First-principles data

Q: What does r2SCAN+rVV10 give for galena (lead sulphide) (space group Fm-3m, #225)?
A: The enthalpy of formation is -0.67 eV/atom.
As measured, PbS (Fm-3m) has a formation enthalpy of -100.4 kJ/mol, or -0.5203 eV/atom (298 K).

Q: What does r2SCAN give for the (001) surface of La12CoNi9Ir2Al12 (space group Pm, #6)?
A: The adsorption energy of intact CH4 (r²SCAN) is -0.11 eV.

Q: What does r2SCAN give for V5B6 (space group Cmmm, #65)?
A: The bulk modulus B is 292 GPa.

Task: estimate the r2SCAN, without spin-orbit coupling, at 300 K result for Be2GaPN4 (space group Pnma, #62).
Answer: electron effective mass for density of states calculations 0.44 m_e and hole DOS mass 3.06 m_e

Task: estimate the r2SCAN result for ZrZnGa22As24 (space group P1, #1).
Answer: bulk modulus B 71 GPa

Task: estimate the r2SCAN result for the (01-12) surface of Zr2WRe3 (space group R-3m, #166).
Answer: surface energy 3.08 J m⁻²

Q: What does HSE06 give for Ag2MgSiS4 (space group I-42m, #121)?
A: The calculated min. direct gap is 2.73 eV.

Q: What does r2SCAN give for Ta2Nb2C3As (space group P6_3/mmc, #194)?
A: The V/N is 12.6 Å³/atom.

Q: What does HSE06 give for KBa5SiAsO2 (space group Pmc21)?
A: The calculated band gap is 0.58 eV.

Task: estimate the r2SCAN+rVV10 result for GdBi11Ge12Te36 (space group C2).
Answer: enthalpy of formation -0.24 eV/atom

Q: What does HSE06 give for In2Ga3O6(AsO4) (space group P-3, #147)?
A: The calculated band gap is 2.62 eV.

Task: estimate the r2SCAN result for the (10-1) surface of molybdenum(IV) oxide (space group P2_1, #4).
Answer: adsorption energy of intact H2 (r²SCAN) -0.27 eV

Task: estimate the r2SCAN+rVV10 result for RbMoO3 (space group Pm-3m).
Answer: ρ 6.16 g/cm³, E_coh per atom 5.27 eV/atom and total DOS at the Fermi energy 0.22 per eV per atom

Task: estimate the r2SCAN result for Hf4Si3As5 (space group Pm, #6).
Answer: ρ 9.05 g/cm³, formation energy ΔEcp relative to the most competing phases 33 meV/atom, E_coh per atom 5.24 eV/atom and total DOS at the Fermi energy 0.28 per eV per atom

Task: estimate the r2SCAN result for the (111) surface of Li3Zn4NbSe4S4 (space group P-4).
Answer: surface energy 0.37 J m⁻²

Q: What does r2SCAN+rVV10 give for the (20-3) surface of Bi3Mn2SbSeS7 (space group Cm, #8)?
A: The surface energy is 0.54 J m⁻².

Q: What does HSE06 give for aluminum oxide hydroxide (space group Cmc2_1, #36)?
A: The calculated band gap is 7.24 eV.

Q: What does spin-polarised G₀W₀@r2SCAN give for Al2VO4 (space group P4_122, #91) (start: r²SCAN)?
A: The energy separation from the CBM up to the lowest empty d state in one-shot GW on r2SCAN is 1.19 eV.

Task: estimate the HSE06 result for thulium hafnate (space group Ama2, #40).
Answer: static εr 22.1

Q: What does r2SCAN give for Ti9Be4C9 (space group R-3m, #166)?
A: The ρ is 4.65 g/cm³, the formation energy ΔEcp relative to the most competing phases is 26 meV/atom, the E_coh per atom is 6.51 eV/atom and the total DOS at the Fermi energy is 0.24 per eV per atom.

Task: estimate the r2SCAN result for the (310) surface of Ti2Pd5 (space group C2/c, #15).
Answer: work function φ 4.14 eV

Task: estimate the r2SCAN+rVV10 result for CaO2 (space group Pa-3).
Answer: V/N 13.1 Å³/atom

Task: estimate the r2SCAN result for Mn3Co3Bi2 (space group P-6m2, #187).
Answer: V/N 17.2 Å³/atom

Task: estimate the r2SCAN result for MgGe2S2 (space group P-3m1).
Answer: calculated band gap 0.82 eV